Simulation summary

C11H11BrN2O2S (P-1, No. 2) by r2SCAN+rVV10 → electron effective mass m_n* (density of states) 8.4 m_0, effective conduction band density of states (300 K) 6.1e+20 per cm³, splitting between the lowest and second-lowest conduction bands 0.00 eV, effective mass of holes 3.2 m_0, hole DOS effective mass 3.3 m_0, valence-band effective DOS at room temperature 1.5e+20 per cm³
WPt2Ag (P4/mmm) by r2SCAN → reflection dip wavelength λ_dip 490 nm, dip reflectivity R_dip 54 %
Tl3GaTh2Te6 (C2/m, No. 12) by r2SCAN+rVV10 → volume per atom 35.8 Å3/atom
Ba2SrWO6 (I4/m, No. 87) by r2SCAN → avg. Bader charge (Ba) 1.60 e, avg. Bader charge (Sr) 1.59 e, avg. Bader charge (W) 3.14 e, avg. Bader charge (O) -1.32 e
La6Cu5Al (Cmmm) by r2SCAN → free-carrier plasma frequency 3.55 eV, root-mean-square Fermi velocity 3.99 ×10⁵ m/s, resistivity–mean free path product (ρλ) 16.9 ×10⁻¹⁶ Ω m², lowest Drude plasma frequency 3.48 eV, maximum plasma energy ħω_p 3.67 eV, electrical resistivity times electron mean free path (ρ·λ) for transport along the best axis 16.2 ×10⁻¹⁶ Ω m²
bismuthyl fluoride (P21/c, No. 14) by r2SCAN → E(VB) − E(VB−1) 0.00 eV
CuRhAsO6 (Cc) by r2SCAN+U → energy above the ground-state hull 106 meV atom⁻¹, ρ 6.04 g/cm³
Sr2Ni5Ga4 (Fmmm, No. 69) by r2SCAN → N(E_F) 0.52 per eV per atom
CrMn2Ru (Fm-3m, No. 225) by r2SCAN → number of electrons in occupied 3d states per Cr atom 4.9, chromium 3d band centre (filled states only, Fermi level at zero) -2.50 eV, number of electrons in occupied 3d states per Mn atom 5.6, manganese 3d band centre (filled states only, Fermi level at zero) -2.74 eV, number of electrons in occupied 4d states per Ru atom 7.6, ruthenium 4d band centre (filled states only, Fermi level at zero) -2.28 eV
K2TlGa3F12 (R-3m) by r2SCAN → ⟨V_Bader⟩(K) 23.0 Å^3, ⟨V_Bader⟩(Tl) 25.6 Å^3, ⟨V_Bader⟩(Ga) 6.5 Å^3, ⟨V_Bader⟩(F) 15.2 Å^3
Ca2ScPt3Ge4 (P-4m2, No. 115) by r2SCAN → compression modulus 104 GPa
La2CrPd3As4 (P-4m2, No. 115) by r2SCAN → stiffness matrix element C11 150 GPa, stiffness matrix element C12 75.2 GPa, stiffness matrix element C13 91.6 GPa, stiffness matrix element C33 148 GPa, stiffness matrix element C44 45.0 GPa, stiffness matrix element C66 28.3 GPa
La2Pd4AgP3 (P-4m2) by r2SCAN → average interband dielectric loss factor ε″ over the 800–2500 nm band 22
CsTl3Se2 (C2/m, No. 12) by r2SCAN+rVV10 → electric field gradient V_zz at Cs -3.18 ×10²¹ V/m², EFG asymmetry parameter η at the Cs site 0.09, magnitude of the Cs quadrupole coupling constant 0.264 MHz, maximum cesium nuclear quadrupole resonance (NQR) frequency 0.057 MHz
Sc7Zr5 (Cm, No. 8) by r2SCAN → free-carrier plasma frequency 2.07 eV, root-mean-square Fermi velocity 1.87 ×10⁵ m/s, resistivity–mean free path product (ρλ) 23.6 ×10⁻¹⁶ Ω m², lowest Drude plasma frequency 1.62 eV, maximum plasma energy ħω_p 2.43 eV, electrical resistivity times electron mean free path (ρ·λ) for transport along the best axis 18.2 ×10⁻¹⁶ Ω m²
HfCoSi (P4/nmm, No. 129) by r2SCAN → real relative permittivity (n² − k²) at 633 nm -7.1, imaginary dielectric function ε_2(633 nm) 20